SrPtIn(0 0 1) surface (space group P2<sub>1</sub>3), 10.5 Å film
functional: HSE
D(E) averaged from about 0.2 eV below to about 0.2 eV above E<sub>F</sub>: 0.406 states/eV per atom

MgPt2Al (space group I4/mmm), (100) surface, 6.1 Å film
functional: GGA-PBEsol
D(E) averaged from about 0.2 eV below to about 0.2 eV above E<sub>F</sub>: 0.444 states/eV per atom

Pt<sub>6</sub>Cu<sub>5</sub>Sb, (001) thin film, about 12 Å thick (on the ordered crystal's own axes), with Ni for the outermost Cu
functional: SOGGA
D(E) averaged from about 0.2 eV below to about 0.2 eV above E<sub>F</sub>: 0.901 states/eV per atom
near-E<sub>F</sub> spin polarization: -20.41 %
largest atomic spin magnetic moment: 0.439 μ_B

Pt<sub>3</sub>Cu<sub>2</sub>In(0 1 0) surface (space group Cmmm), 6.0 Å film
functional: HSE
D(E) averaged from about 0.2 eV below to about 0.2 eV above E<sub>F</sub>: 0.385 states/eV per atom

YNb<sub>2</sub>O<sub>6</sub>(0 1 0) surface (space group C2/m), 3.8 Å film
functional: HSE
D(E) averaged from about 0.2 eV below to about 0.2 eV above E<sub>F</sub>: 0.221 states/eV per atom

NiAu<sub>5</sub>, (100) thin film, about 13 Å thick ({100} on the underlying tetragonal axes), with Zn for the outermost Au
functional: GGA-PBEsol
D(E) averaged from about 0.2 eV below to about 0.2 eV above E<sub>F</sub>: 0.453 states/eV per atom

TaW<sub>2</sub>Mo(0 1 0) surface (space group Immm), 8.9 Å film
functional: r²SCAN
D(E) averaged from about 0.2 eV below to about 0.2 eV above E<sub>F</sub>: 0.629 states/eV per atom

FeCoNi (space group Pnma), (001) surface, 7.4 Å film
functional: GGA-PBEsol
D(E) averaged from about 0.2 eV below to about 0.2 eV above E<sub>F</sub>: 0.953 states/eV per atom
near-E<sub>F</sub> spin polarization: -65.88 %
largest atomic spin magnetic moment: 2.930 μ_B

SrAu<sub>2</sub>Cu(11-20) surface (space group R-3m), 11.1 Å film
functional: r2SCAN+SOC
D(E) averaged from about 0.2 eV below to about 0.2 eV above E<sub>F</sub>: 0.294 states/eV per atom

TaW4Ir5 (space group P4/mmm)
functional: r²SCAN
D(E) averaged from about 0.2 eV below to about 0.2 eV above E<sub>F</sub>: 0.489 states/eV per atom

AlB2-type BaGa<sub>2</sub>(11-20) surface (space group P6/mmm), 13.1 Å film
functional: r²SCAN
D(E) averaged from about 0.2 eV below to about 0.2 eV above E<sub>F</sub>: 0.759 states/eV per atom

Y<sub>2</sub>CuAl<sub>3</sub> (space group Cm)
functional: vdW-DF3-opt1
D(E) averaged from about 0.2 eV below to about 0.2 eV above E<sub>F</sub>: 0.679 states/eV per atom

CaNi<sub>2</sub>Ga<sub>2</sub>, (100) thin film, about 8 Å thick, with Sr for the outermost Ca
functional: HSE
D(E) averaged from about 0.2 eV below to about 0.2 eV above E<sub>F</sub>: 0.450 states/eV per atom

Ta<sub>5</sub>Rh (space group Cmmm)
functional: MS-PBEl
D(E) averaged from about 0.2 eV below to about 0.2 eV above E<sub>F</sub>: 0.705 states/eV per atom

Zr<sub>4</sub>NiGa (space group I422)
functional: DFT-LDA
D(E) averaged from about 0.2 eV below to about 0.2 eV above E<sub>F</sub>: 1.151 states/eV per atom

Sr<sub>3</sub>AgIn(0 0 1) surface (space group Cmcm), 5.6 Å film
functional: r²SCAN
remark: doubtful
D(E) averaged from about 0.2 eV below to about 0.2 eV above E<sub>F</sub>: 0.909 states/eV per atom